Crystal, Space group, System, Theory, Remark, Result
zinc-blende InP, F-43m, "S on P's site next to interstitial H, in its lowest form at each charge", DD-r²SCAN, -, "relaxation volume (charge 0) 5.8 Å³; slope of the formation energy with tensile biaxial strain in the (001) plane (charge 0) -23 meV/%; slope of the formation energy with tensile strain under uniaxial stress along [110] (charge 0, minimum over orientations) -15 meV/%; slope of the formation energy with tensile strain under uniaxial stress along [110] (charge 0, maximum over orientations) -8 meV/%"
β-Ga2O3, C2/m, "hydrogen–iron defect pair (H_i–Fe_Ga), most stable geometry for each charge state", DD-r²SCAN, not checked against measurements, "relaxation volume (charge +1, Fermi level at the valence band top) 4.5 Å³; relaxation volume (charge +1, Fermi level at the conduction band bottom) 11.7 Å³"
alpha-quartz SiO2, P3221, "zirconium–hafnium defect pair (Zr_Si–Hf_Si), most stable geometry for each charge state", DD-r²SCAN, the pair may not be bound; not checked against measurements, "relaxation volume (charge 0) 41.5 Å³; slope of the formation energy with tensile biaxial strain in the (001) plane (charge 0) -183 meV/%; slope of the formation energy with tensile strain under uniaxial stress along [100] (charge 0, minimum over orientations) -120 meV/%; slope of the formation energy with tensile strain under uniaxial stress along [100] (charge 0, maximum over orientations) -43 meV/%"
ordered Hf0.5Zr0.5O2, Pc, "scandium–lanthanum defect pair (Sc_Hf–La_Zr), alloy with ordered site occupancies, energetically preferred defect structure taken separately for each charge", DFT (r2SCAN), not checked against measurements, relaxation volume (charge 0) 13.0 Å³; slope of the formation energy with tensile biaxial strain in the (001) plane (charge 0) -186 meV/%; slope of the formation energy with tensile strain under uniaxial stress along [100] (charge 0) -72 meV/%
GaAs, -, "substitutional palladium impurity at the gallium site (Pd_Ga), most stable geometry for each charge state", hybrid DFT (HSE06), the spin is unsure, "relaxation volume (charge -1, Fermi level at the valence band top) -0.1 Å³; relaxation volume (charge -1, Fermi level at the conduction band bottom) -18.8 Å³; slope of the formation energy with tensile biaxial strain in the (001) plane (charge -1, Fermi level at the valence band top, minimum over orientations) -38 meV/%; slope of the formation energy with tensile biaxial strain in the (001) plane (charge -1, Fermi level at the valence band top, maximum over orientations) 19 meV/%; slope of the formation energy with tensile strain under uniaxial stress along [110] (charge -1, Fermi level at the valence band top, minimum over orientations) -59 meV/%; slope of the formation energy with tensile strain under uniaxial stress along [110] (charge -1, Fermi level at the valence band top, maximum over orientations) 22 meV/%"
Al4Ca, I4/mmm, "rearranged defect that started as C on the Al site, started at the Al 4d position", DFT (r2SCAN), a host atom left its site as it relaxed; may depend on the cell's size, relaxation volume (180-site supercell) -14.2 Å³; distance from the defect atom to the nearest Al atom 1.96 Å; distance from the C defect atom to the center of the site where it began 1.37 Å
baddeleyite (ZrO2), -, "scandium–carbon defect pair (Sc_Zr–C_O), most stable geometry for each charge state", DD-r²SCAN, the pair may not be bound; not checked against measurements, "relaxation volume (charge -3, Fermi level at the valence band top) 13.0 Å³; relaxation volume (charge -3, Fermi level at the conduction band bottom) 12.1 Å³; slope of the formation energy with tensile biaxial strain in the (001) plane (charge -3, Fermi level at the valence band top) -204 meV/%; slope of the formation energy with tensile strain under uniaxial stress along [100] (charge -3, Fermi level at the valence band top) -196 meV/%"
Si, -, "vacancy–gallium defect pair (V_Si–Ga_Si), most stable geometry for each charge state", DD-r²SCAN, the spin is unsure, "relaxation volume (charge -1, Fermi level at the valence band top) -7.6 Å³; relaxation volume (charge -1, Fermi level at the conduction band bottom) -4.9 Å³; slope of the formation energy with tensile biaxial strain in the (001) plane (charge -1, Fermi level at the valence band top) 59 meV/%; slope of the formation energy with tensile strain under uniaxial stress along [110] (charge -1, Fermi level at the valence band top, minimum over orientations) 6 meV/%; slope of the formation energy with tensile strain under uniaxial stress along [110] (charge -1, Fermi level at the valence band top, maximum over orientations) 50 meV/%"
Ni2Al3, P-3m1, "iodine interstitial (I_i), another low-energy site, I coordinated by 6 Al and 4 Ni, host Al and Ni displaced off the lattice sites, 0.71 Å from the nearest ideal Al site", DFT (r2SCAN), "rough, from a coarse k-mesh", relaxation volume 19.1 Å³
quartz-type GeO2, -, "fluorine interstitial (F_i), in the lowest-energy configuration along its migration path", DFT (r2SCAN), a rival form or path lies close; not checked against measurements, "relaxation volume (charge +1, Fermi level at the valence band top) 7.3 Å³; relaxation volume (charge +1, Fermi level at the conduction band bottom) 14.0 Å³"
Ge, -, "vacancy–tin defect pair (V_Ge–Sn_Ge), most stable geometry for each charge state", DFT (r2SCAN), -, "relaxation volume (charge -1, Fermi level at the valence band top) -15.0 Å³; relaxation volume (charge -1, Fermi level at the conduction band bottom) -22.5 Å³; slope of the formation energy with tensile biaxial strain in the (001) plane (charge -1, Fermi level at the valence band top, minimum over orientations) 77 meV/%; slope of the formation energy with tensile biaxial strain in the (001) plane (charge -1, Fermi level at the valence band top, maximum over orientations) 109 meV/%; slope of the formation energy with tensile strain under uniaxial stress along [110] (charge -1, Fermi level at the valence band top, minimum over orientations) -34 meV/%; slope of the formation energy with tensile strain under uniaxial stress along [110] (charge -1, Fermi level at the valence band top, maximum over orientations) 109 meV/%"
bixbyite In2O3, -, "titanium–nitrogen defect pair (Ti_In–N_O), most stable geometry for each charge state", DFT (r2SCAN), not checked against measurements, "relaxation volume (charge 0) -6.4 Å³; slope of the formation energy with tensile biaxial strain in the (001) plane (charge 0, minimum over orientations) 60 meV/%; slope of the formation energy with tensile biaxial strain in the (001) plane (charge 0, maximum over orientations) 73 meV/%; slope of the formation energy with tensile strain under uniaxial stress along [110] (charge 0, minimum over orientations) 16 meV/%; slope of the formation energy with tensile strain under uniaxial stress along [110] (charge 0, maximum over orientations) 28 meV/%"
monoclinic HfO2, P21/c, "Sr on Hf's site next to a vacancy of O, in its lowest form at each charge", DFT (r2SCAN), not checked against measurements, relaxation volume (charge 0) 8.2 Å³; slope of the formation energy with tensile biaxial strain in the (001) plane (charge 0) -158 meV/%; slope of the formation energy with tensile strain under uniaxial stress along [100] (charge 0) -37 meV/%
A-La2O3, -, "yttrium–yttrium defect pair (Y_La–Y_La), most stable geometry for each charge state", hybrid DFT (HSE06), not checked against measurements, "relaxation volume (charge +1, Fermi level at the valence band top) -10.0 Å³; relaxation volume (charge +1, Fermi level at the conduction band bottom) -9.1 Å³"
BN, F-43m, "interstitial Si, in the lowest form on its migration path", hybrid DFT (HSE06), not checked against measurements, relaxation volume (charge 0) 17.7 Å³
zinc-blende ZnS, F-43m, "interstitial Be, in the lowest form on its migration path", DFT (r2SCAN), not checked against measurements, "relaxation volume (charge +2, Fermi level at the valence band top) 17.9 Å³; relaxation volume (charge +2, Fermi level at the conduction band bottom) 36.6 Å³"
Cu2O, Pn-3m, "Cl on O's site next to N on O's site, in its lowest form at each charge", HSEsol, not checked against measurements, "relaxation volume (charge 0) 12.7 Å³; slope of the formation energy with tensile biaxial strain in the (001) plane (charge 0, minimum over orientations) -56 meV/%; slope of the formation energy with tensile biaxial strain in the (001) plane (charge 0, maximum over orientations) -11 meV/%; slope of the formation energy with tensile strain under uniaxial stress along [110] (charge 0, minimum over orientations) -24 meV/%; slope of the formation energy with tensile strain under uniaxial stress along [110] (charge 0, maximum over orientations) -2 meV/%"
wurtzite AlN, P63mc, "C on N's site next to S on N's site, in its lowest form at each charge", DFT (r2SCAN), not checked against measurements, relaxation volume (charge 0) 16.1 Å³; slope of the formation energy with tensile biaxial strain in the (001) plane (charge 0) -340 meV/%; slope of the formation energy with tensile strain under uniaxial stress along [100] (charge 0) -121 meV/%
Pt2Si, I4/mmm, "vacancy–oxygen defect pair (V_Si–O_i), in a hole beside the vacant site", DFT (r2SCAN), -, relaxation volume (216-site supercell) 2.9 Å³; distance from the defect atom to the nearest Si atom 1.67 Å; distance from the O defect atom to the center of the vacant site 2.30 Å; Bader charge of the O defect atom -1.28 e
Pd, Fm-3m, "argon interstitial (Ar_i), lowest-energy site, kick-out configuration with Ar on the Pd site, Ar coordinated by 13 Pd, host Pd displaced from lattice sites", DFT (r2SCAN), "run without spin, though r2SCAN would give the crystal moments; rough, from a coarse k-mesh", relaxation volume 39.1 Å³
sinoite (Si2N2O), -, "vacancy–boron defect pair (V_O–B_Si), most stable geometry for each charge state", DFT (r2SCAN), not checked against measurements, "relaxation volume (charge -1, Fermi level at the valence band top) -2.6 Å³; relaxation volume (charge -1, Fermi level at the conduction band bottom) -13.3 Å³; slope of the formation energy with tensile biaxial strain in the (001) plane (charge -1, Fermi level at the valence band top) -9 meV/%; slope of the formation energy with tensile strain under uniaxial stress along [100] (charge -1, Fermi level at the valence band top) -45 meV/%"
GaP, -, "antimony interstitial (Sb_i), in the lowest-energy configuration along its migration path", hybrid DFT (HSE06), a rival form or path lies close; not checked against measurements, "relaxation volume (charge +1, Fermi level at the valence band top) 36.3 Å³; relaxation volume (charge +1, Fermi level at the conduction band bottom) 33.1 Å³"
alpha-Ta, -, substitutional yttrium impurity (Y_Ta), RPBE, the same calculation in PBEsol missed its lab check, relaxation volume 8.9 Å³; slope of the formation energy with tensile biaxial strain in the (110) plane -103 meV/%; slope of the formation energy with tensile strain under uniaxial stress along [100] -25 meV/%
alpha-Al2O3, -, "yttrium–nitrogen defect pair (Y_Al–N_O), most stable geometry for each charge state", hybrid DFT (HSE06), not checked against measurements, relaxation volume (charge 0) 15.4 Å³
ZrSiO4, I41/amd, "beryllium interstitial (Be_i), in the lowest-energy configuration along its migration path", hybrid DFT (HSE06), not checked against measurements, "relaxation volume (charge +2, Fermi level at the valence band top) 3.8 Å³; relaxation volume (charge +2, Fermi level at the conduction band bottom) 12.6 Å³"
VSi2, P6222, "diffusion of interstitial sulfur, on the way S takes a site of Si and pushes that atom out, at the highest saddle for diffusion within the (001) plane, S next to 2 V and 6 Si", DFT (r2SCAN), "rough, from a coarse k-mesh", relaxation volume 24.6 Å³
CuAu-I ordered InGaAs2, P-4m2, "interstitial Pt, an ordered alloy, in the lowest form on its migration path", DD-r²SCAN, a rival form or path lies close; not checked against measurements, relaxation volume (charge 0) 19.5 Å³
C, Fd-3m, "Ge on C's site next to Mg on C's site, in its lowest form at each charge", DFT (r2SCAN), -, "relaxation volume (charge 0) 17.7 Å³; slope of the formation energy with tensile biaxial strain in the (001) plane (charge 0) -891 meV/%; slope of the formation energy with tensile strain under uniaxial stress along [110] (charge 0, minimum over orientations) -610 meV/%; slope of the formation energy with tensile strain under uniaxial stress along [110] (charge 0, maximum over orientations) -270 meV/%"
IrSi, Pnma, "diffusion of interstitial argon, on the way Ar takes a site of Si and pushes that atom out, at the highest saddle for diffusion within the (001) plane, Ar next to 3 Ir and 3 Si, host Ir/Si displaced off the lattice sites", DFT (r2SCAN), "rough, from a coarse k-mesh", relaxation volume 29.4 Å³
Ag, Fm-3m, substitutional Zn solute on the Ag site at a coherent (111) twin boundary, r²SCAN (VASP), -, relaxation volume (far from the fault) -8.4 Å³
RuO2, P42/mnm, "Cl bound to the O vacancy, Cl adjacent to 3 Ru and 5 O", DFT (r2SCAN), "run without spin, though r2SCAN would give the crystal moments; rough, from a coarse k-mesh", relaxation volume 10.0 Å³
cubic BAs, F-43m, "carbon–arsenic defect pair (C_As–As_B), most stable geometry for each charge state", DFT (r2SCAN), not checked against measurements, "relaxation volume (charge -1, Fermi level at the valence band top) 1.2 Å³; relaxation volume (charge -1, Fermi level at the conduction band bottom) 2.4 Å³; slope of the formation energy with tensile biaxial strain in the (001) plane (charge -1, Fermi level at the valence band top) -17 meV/%; slope of the formation energy with tensile strain under uniaxial stress along [110] (charge -1, Fermi level at the valence band top, minimum over orientations) -64 meV/%; slope of the formation energy with tensile strain under uniaxial stress along [110] (charge -1, Fermi level at the valence band top, maximum over orientations) 48 meV/%"